Simulation summary

ωB97M-V/C-PCM//B3LYP-D4 predicts that Zn-O bond breaking in Zn(OH)(H$_2$O)$_2$-OSn(OH)$_3$ by aqueous oxalic acid, (COOH)2, as a cluster model of an oxide of In, Ga, Zn or Sn (IGZO, ITO and the like) (3 added explicit waters, c(etchant) = 1 mol/L, via initial addition of the new group to the metal) (remark: this method missed its lab check; the metal has fewer neighbors than in many solids, so may react far more easily than its film; the metal may hold too few waters; ωB97M-V's barriers on metals are below measured ones; forms with a further bridge, which can be much lower, were left out) has a Gibbs energy barrier at 25 °C (largest rise from the reactants or any minimum reached first) of 7.6 kJ/mol and a log10 of the Eyring rate per bond in s⁻¹ (25 °C, 1 mol/L of etchant) of 11.5.
r2SCAN-D4/SMD//B3LYP-D4 predicts that rupture of the Si-B bond between SiF$_3$ and BH$_3$ in the monoanionic boron-doped silicon cluster by the HF$_2$⁻ anion in water (3 additional explicit water molecules, 1 M etchant, associative mechanism) (remark: this method missed its lab check; continuum solvation is poor at so high a charge) has a Gibbs energy barrier at 25 °C (largest rise from the reactants or any minimum reached first) of 88.3 kJ/mol and a log10 of the Eyring rate per bond in s⁻¹ (25 °C, 1 mol/L of etchant) of -2.7.
r2SCAN-D4/SMD//B3LYP-D4 gives the attack of aqueous OH⁻ on the SiGe cluster model SiF$_3$-Si(SiH$_3$)$_2$GeH$_3$ with cleavage of the Si–Si bond (1 M etchant, 3 more waters treated explicitly, associative channel, distinct from the lowest-lying path found) (remark: this method missed its lab check; rough, as a constrained structure stands in for a saddle) a Gibbs energy barrier at 25 °C (largest rise from the reactants or any minimum reached first) of 38.9 kJ/mol.
ωB97M-V/SMD//B3LYP-D4 gives the aqueous cleavage of the Si-H bond of Si(OSiH3)2(SiH3)-H (a cluster model of silicon's native oxide) by NH2O⁻ (3 further explicit waters, etchant at 1 mol/L, associative path) (remark: this method missed its lab check) a Gibbs energy barrier at 25 °C (largest rise from the reactants or any minimum reached first) of 51.9 kJ/mol, a log10 of the Eyring rate per bond in s⁻¹ (25 °C, 1 mol/L of etchant) of 3.7 and a log10 of the second-order Eyring rate constant per bond in L mol⁻¹ s⁻¹ (25 °C, dilute limit) of 7.6.
r2SCAN-D4/SMD//B3LYP-D4 predicts that Si-O bond breaking by OH⁻(aq) in SiO$_2$ modeled as a Si(OH)F$_2$-OSiH$_3$ cluster (1 M etchant, 6 more waters treated explicitly, associative channel, distinct from the lowest-lying path found) (remark: this method missed its lab check) has a Gibbs energy barrier at 25 °C (largest rise from the reactants or any minimum reached first) of 52.4 kJ/mol.
LC-ωPBE-D3(BJ)/SMD//B3LYP-D4 gives the Ge(GeH$_3$)$_3$-GeH$_3$ germanium cluster model with its Ge-Ge bond oxidized by H$_2$O$_2$ and HF in aqueous solution (microsolvated by 3 additional waters, 1 M etchant with its components preassociated, oxidation in a single step) (remark: this method missed its lab check; B3LYP-D4 and ωB97M-V disagree, so the saddle may be misplaced; ωB97M-V's barriers for Ge and SiGe are far above those from measured etch rates) a Gibbs energy barrier at 25 °C (largest rise from the reactants or any minimum reached first) of 192.1 kJ/mol and a log10 of the Eyring rate per bond in s⁻¹ (25 °C, 1 mol/L of preassociated etchant) of -20.9.
ωB97M-V/SMD//B3LYP-D4 gives the aqueous cleavage of the Hf-O bond of Hf(OH)3-OHf(OH)3 (a cluster model of HfO2) by HO2⁻ (keeping its O-O bond) (3 further explicit waters, etchant at 1 mol/L, a path on which the metal first binds the new group) (remark: this method missed its lab check; the metal has fewer neighbors than in many solids, so may react far more easily than its film; the metal may hold too few waters; ωB97M-V's barriers on metals are below measured ones; forms with a further bridge, which can be much lower, were left out) a Gibbs energy barrier at 25 °C (largest rise from the reactants or any minimum reached first) of 47.3 kJ/mol and a log10 of the Eyring rate per bond in s⁻¹ (25 °C, 1 mol/L of etchant) of 4.5.
PBE0-D3(BJ)/SMD//B3LYP-D4 gives the Hf-O bond-breaking step in wet etching of HfO$_2$ (modeled by the Hf(OH)$_3$-OHf(OH)$_3$ cluster) by liquid water (no added explicit water, 1 mol L⁻¹ etchant, hydrolytic cleavage path) (remark: this method missed its lab check; the metal has fewer neighbors than in many solids, so may react far more easily than its film; the metal may hold too few waters; ωB97M-V's barriers on metals are below measured ones; forms with a further bridge, which can be much lower, were left out) a Gibbs energy barrier at 25 °C (largest rise from the reactants or any minimum reached first) of 46.9 kJ/mol and a log10 of the Eyring rate per bond in s⁻¹ (25 °C, in pure water) of 4.6.
ωB97M-V/SMD//B3LYP-D4 predicts that the aqueous oxidation of the Si-H bond of SiH(OH)2-H by HO2⁻ (3 further explicit waters, etchant at 1 mol/L, multistep oxidation) (remark: this method missed its lab check; probably too high, as this functional overestimates saddles with a long O-O bond) has a Gibbs energy barrier at 25 °C (largest rise from the reactants or any minimum reached first) of 65.1 kJ/mol, a log10 of the Eyring rate per bond in s⁻¹ (25 °C, 1 mol/L of etchant) of 1.4 and a log10 of the second-order Eyring rate constant per bond in L mol⁻¹ s⁻¹ (25 °C, dilute limit) of 3.4.
ωB97M-V/C-PCM//B3LYP-D4 gives the aqueous cleavage of the Si-O bond of Si(CH3)(OH)2-OSiH3 (a cluster model of a low-k organosilicate) by water (helped by acetic acid) (3 additional explicit water molecules, 1 M etchant, associative mechanism) (remark: this method missed its lab check) a Gibbs energy barrier at 25 °C (largest rise from the reactants or any minimum reached first) of 96.8 kJ/mol and a log10 of the Eyring rate per bond in s⁻¹ (25 °C, 1 mol/L of etchant) of -4.2.
ωB97M-V/SMD//B3LYP-D4 predicts that H$_3$PO$_4$-mediated Si–N bond cleavage in the Si(NH$_2$)$_3$-NH$_2$ cluster model of SiN_x in water (6 additional explicit water molecules, 1 M etchant, associative mechanism) (remark: this method missed its lab check; ωB97M-V's Si-N barriers are far below those from measured etch rates) has a Gibbs energy barrier at 25 °C (largest rise from the reactants or any minimum reached first) of 40.7 kJ/mol and a log10 of the Eyring rate per bond in s⁻¹ (25 °C, 1 mol/L of etchant) of 5.7.
ωB97M-V/C-PCM//B3LYP-D4 predicts that the aqueous cleavage of the Sn-O bond of Sn(OH)2F-OSn(OH)3 (a cluster model of SnO2) by HF (3 further explicit waters, etchant at 1 mol/L, an alternative to the lowest path found, a path on which the metal first binds the new group) (remark: this method missed its lab check; the metal has fewer neighbors than in many solids, so may react far more easily than its film; the metal may hold too few waters; ωB97M-V's barriers on metals are below measured ones; forms with a further bridge, which can be much lower, were left out) has a Gibbs energy barrier at 25 °C (largest rise from the reactants or any minimum reached first) of 81.4 kJ/mol.
ωB97M-V/SMD//B3LYP-D4 predicts that the aqueous cleavage of the Si-B bond of SiF3-BH3⁻ (a cluster model of boron-doped silicon) by F⁻ (3 additional explicit water molecules, 1 M etchant, associative mechanism) (remark: this method missed its lab check; continuum solvation is poor at so high a charge) has a Gibbs energy barrier at 25 °C (largest rise from the reactants or any minimum reached first) of 138.8 kJ/mol, a log10 of the Eyring rate per bond in s⁻¹ (25 °C, 1 mol/L of etchant) of -11.5 and a log10 of the second-order Eyring rate constant per bond in L mol⁻¹ s⁻¹ (25 °C, dilute limit) of -11.5.
PBE0-D3(BJ)/SMD//B3LYP-D4 gives aqueous-phase Si-N cleavage by HF + HCl in Si(NHSiH$_3$)(NH$_2$)$_2$-NHSiH$_3$ (SiN cluster model) (3 additional explicit water molecules, 1 M preassociated etchant, associative pathway) (remark: this method missed its lab check; probably overstates the barrier, as another protonated group would leave first; ωB97M-V's Si-N barriers are far below those from measured etch rates) a Gibbs energy barrier at 25 °C (largest rise from the reactants or any minimum reached first) of 50.1 kJ/mol and a log10 of the Eyring rate per bond in s⁻¹ (25 °C, 1 mol/L of preassociated etchant) of 4.0.
ωB97M-V/C-PCM//B3LYP-D4 predicts that the cleavage of the Ti–O bond of the titanium silicate cluster model TiF$_3$-OSi(OH)$_3$ by OH⁻ in water (1 M etchant, +3 explicit H2O, hydrolytic cleavage) (remark: this method missed its lab check; the metal has fewer neighbors than in many solids, so may react far more easily than its film; the metal may hold too few waters; ωB97M-V's barriers on metals are below measured ones; forms with a further bridge, which can be much lower, were left out) has a Gibbs energy barrier at 25 °C (largest rise from the reactants or any minimum reached first) of 31.5 kJ/mol and a log10 of the Eyring rate per bond in s⁻¹ (25 °C, 1 mol/L of etchant) of 7.3.
LC-ωPBE-D3(BJ)/SMD//B3LYP-D4 gives the wet-etch step cleaving the Ge-H bond of Ge(GeH$_3$)$_3$-H (Ge cluster model) with OH⁻ and N(CH$_3$)$_4$⁺ in water (3 additional explicit water molecules, 1 M preassociated etchant, direct pathway without adduct formation) (remark: this method missed its lab check; ωB97M-V's barriers for Ge and SiGe are far above those from measured etch rates) a Gibbs energy barrier at 25 °C (largest rise from the reactants or any minimum reached first) of 117.3 kJ/mol and a log10 of the Eyring rate per bond in s⁻¹ (25 °C, 1 mol/L of preassociated etchant) of -7.8.
PBE0-D3(BJ)/SMD//B3LYP-D4 predicts that the rupture of the Si–N linkage upon H$_2$PO$_4$⁻ attack on Si(NHSiH$_3$)(NH$_2$)$_2$–NH$_2$ (a molecular model of silicon nitride) in aqueous media (3 additional explicit water molecules, 1 M etchant, associative mechanism) (remark: this method missed its lab check; ωB97M-V's Si-N barriers are far below those from measured etch rates) has a Gibbs energy barrier at 25 °C (largest rise from the reactants or any minimum reached first) of 25.6 kJ/mol and a log10 of the Eyring rate per bond in s⁻¹ (25 °C, 1 mol/L of etchant) of 8.3.
ωB97M-V/C-PCM//B3LYP-D4 gives the aqueous cleavage of the In-O bond of InCl2(H2O)-OIn(OH)2(H2O) (a cluster model of In2O3) by HF2⁻ (3 further explicit waters, etchant at 1 mol/L, a path on which the metal first binds the new group) (remark: this method missed its lab check; the metal has fewer neighbors than in many solids, so may react far more easily than its film; the metal may hold too few waters; ωB97M-V's barriers on metals are below measured ones; forms with a further bridge, which can be much lower, were left out) a Gibbs energy barrier at 25 °C (largest rise from the reactants or any minimum reached first) of 47.6 kJ/mol and a log10 of the Eyring rate per bond in s⁻¹ (25 °C, 1 mol/L of etchant) of 4.5.
ωB97M-V/C-PCM//B3LYP-D4 predicts that the aqueous cleavage of the Si-O bond of Si(OSiH3)(OH)2-OSiH3 (a cluster model of SiO2) by water (4 further explicit waters, in pure water, associative path) (remark: this method missed its lab check) has a Gibbs energy barrier at 25 °C (largest rise from the reactants or any minimum reached first) of 92.1 kJ/mol and a log10 of the Eyring rate per bond in s⁻¹ (25 °C, in pure water) of -3.3.
r2SCAN-D4/SMD//B3LYP-D4 predicts that HBr-induced splitting of In(OH)$_2$(H$_2$O)-SbH$_2$ (InSb model cluster) at its In–Sb bond under aqueous conditions (with 3 extra explicit solvent waters and 1 molar etchant (already assembled), an alternative to the lowest-lying pathway found, new ligand first attaches to the metal center) (remark: this method missed its lab check; the metal has fewer neighbors than in many solids, so may react far more easily than its film; the metal may hold too few waters; ωB97M-V's barriers on metals are below measured ones) has a Gibbs energy barrier at 25 °C (largest rise from the reactants or any minimum reached first) of 131.6 kJ/mol.
ωB97M-V/SMD//B3LYP-D4 predicts that Si-O bond cleavage in SiF$_2$-O of ring SiF$_2$O(SiH$_2$O)$_3$ by H$_3$PO$_4$ in water (SiO$_2$ cluster model) (3 additional explicit water molecules, 1 M etchant, associative mechanism) (remark: this method missed its lab check) has a Gibbs energy barrier at 25 °C (largest rise from the reactants or any minimum reached first) of 58.1 kJ/mol, a log10 of the Eyring rate per bond in s⁻¹ (25 °C, 1 mol/L of etchant) of 2.6 and a log10 of the second-order Eyring rate constant per bond in L mol⁻¹ s⁻¹ (25 °C, dilute limit) of 2.6.
ωB97M-V/C-PCM//B3LYP-D4 predicts that H$_3$PO$_4$-induced Si–O scission of Si(OSiH$_3$)$_2$(NH$_2$)-OSiH$_3$ (SiON cluster model) in water (1 M etchant, 3 more waters treated explicitly, associative channel, distinct from the lowest-lying path found) (remark: this method missed its lab check; rough, as a constrained structure stands in for a saddle) has a Gibbs energy barrier at 25 °C (largest rise from the reactants or any minimum reached first) of 56.4 kJ/mol.
ωB97M-V/C-PCM//B3LYP-D4 gives the aqueous cleavage of the Ge-Si bond of Ge(OH)-Si at a corner of a ten-atom cage cut from silicon and capped with H, as on a (111) face, with Si elsewhere (a cluster model of SiGe) by HF2⁻ (3 more waters included explicitly, 1 mol dm⁻³ etchant, proceeds directly with no adduct) (remark: this method missed its lab check; a lower path may exist; ωB97M-V's barriers for Ge and SiGe are far above those from measured etch rates) a Gibbs energy barrier at 25 °C (largest rise from the reactants or any minimum reached first) of 153.7 kJ/mol and a log10 of the Eyring rate per bond in s⁻¹ (25 °C, 1 mol/L of etchant) of -14.1.
ωB97M-V/C-PCM//B3LYP-D4 gives the aqueous oxidation of the In-P bond of In(OH)2(H2O)-PH2 (a cluster model of InP) by H2O2 (4 further explicit waters, etchant at 1 mol/L, an alternative to the lowest path found, multistep oxidation) (remark: this method missed its lab check; probably too high, as this functional overestimates saddles with a long O-O bond; the metal has fewer neighbors than in many solids, so may react far more easily than its film; the metal may hold too few waters; ωB97M-V's barriers on metals are below measured ones) a Gibbs energy barrier at 25 °C (largest rise from the reactants or any minimum reached first) of 126.3 kJ/mol.
ωB97M-V/C-PCM//B3LYP-D4 gives the aqueous cleavage of the Ti-O bond of Ti(OH)3-OTi(OH)3 (a cluster model of TiO2) by F⁻ (6 further explicit waters, etchant at 1 mol/L, an alternative to the lowest path found, a path on which the metal first binds the new group) (remark: this method missed its lab check; the metal has fewer neighbors than in many solids, so may react far more easily than its film; the metal may hold too few waters; ωB97M-V's barriers on metals are below measured ones; forms with a further bridge, which can be much lower, were left out) a Gibbs energy barrier at 25 °C (largest rise from the reactants or any minimum reached first) of 45.0 kJ/mol.
r2SCAN-D4/SMD//B3LYP-D4 gives the aqueous oxidation of the Si-H bond of SiH(SiH3)2-H (a cluster model of silicon) by H2O2 (2 further explicit waters, etchant at 1 mol/L, multistep oxidation) (remark: this method missed its lab check) a Gibbs energy barrier at 25 °C (largest rise from the reactants or any minimum reached first) of 113.1 kJ/mol and a log10 of the Eyring rate per bond in s⁻¹ (25 °C, 1 mol/L of etchant) of -7.0.
ωB97M-V/SMD//B3LYP-D4 gives the wet hydrolysis step breaking the Si–C bond of SiF$_3$–C$_6$H$_5$, a low-k film cluster model with or without prior plasma exposure (3 additional explicit water molecules, pure water, associative mechanism) (remark: this method missed its lab check) a Gibbs energy barrier at 25 °C (largest rise from the reactants or any minimum reached first) of 121.4 kJ/mol and a log10 of the Eyring rate per bond in s⁻¹ (25 °C, in pure water) of -8.5.
PBE0-D3(BJ)/SMD//B3LYP-D4 predicts that the oxidation of the Si–H bond in the silicon cluster model Si(SiH$_3$)$_3$–H by HO$_2$⁻ in aqueous solution (1 mol L⁻¹ etchant, stepwise oxidation mechanism, no extra explicit waters) (remark: this method missed its lab check; B3LYP-D4 and ωB97M-V disagree, so the saddle may be misplaced; with so few waters the barrier may be far off) has a Gibbs energy barrier at 25 °C (largest rise from the reactants or any minimum reached first) of 52.8 kJ/mol and a log10 of the Eyring rate per bond in s⁻¹ (25 °C, 1 mol/L of etchant) of 3.5.
ωB97M-V/C-PCM//B3LYP-D4 predicts that the aqueous cleavage of the Si-P bond of SiH2(OH)-PH2 (a cluster model of phosphorus-doped silicon) by F⁻ with NH4⁺ (with 3 extra waters treated explicitly, 1 mol L⁻¹ preassembled etchant, via an associative path other than the lowest path identified) (remark: this method missed its lab check) has a Gibbs energy barrier at 25 °C (largest rise from the reactants or any minimum reached first) of 42.8 kJ/mol.
PBE0-D3(BJ)/SMD//B3LYP-D4 predicts that the cleavage of the Si–O bond in the Sn silicate model cluster SiF$_3$-OSn(OH)$_3$ by aqueous H$_3$PO$_4$ (1 M etchant, 3 more waters treated explicitly, associative channel, distinct from the lowest-lying path found) (remark: this method missed its lab check; the metal has fewer neighbors than in many solids, so may react far more easily than its film; the metal may hold too few waters; forms with a further bridge, which can be much lower, were left out) has a Gibbs energy barrier at 25 °C (largest rise from the reactants or any minimum reached first) of 56.0 kJ/mol.
LC-ωPBE-D3(BJ)/SMD//B3LYP-D4 predicts that the breaking of the Si-C bond by H2O attack on Si(OH)$_3$-CH$_3$ (a molecular model of low-k organosilicate) in aqueous media (direct mechanism in pure water, no adduct, 4 extra explicit H2O) (remark: this method missed its lab check) has a Gibbs energy barrier at 25 °C (largest rise from the reactants or any minimum reached first) of 212.0 kJ/mol and a log10 of the Eyring rate per bond in s⁻¹ (25 °C, in pure water) of -24.4.
ωB97M-V/C-PCM//B3LYP-D4 predicts that the aqueous cleavage of the Si-O bond of Si(CH3)(OH)2-OSiH3 (a cluster model of a low-k organosilicate) by H2O2 (keeping its O-O bond) (1 M etchant, 3 more waters treated explicitly, associative channel, distinct from the lowest-lying path found) (remark: this method missed its lab check) has a Gibbs energy barrier at 25 °C (largest rise from the reactants or any minimum reached first) of 108.9 kJ/mol.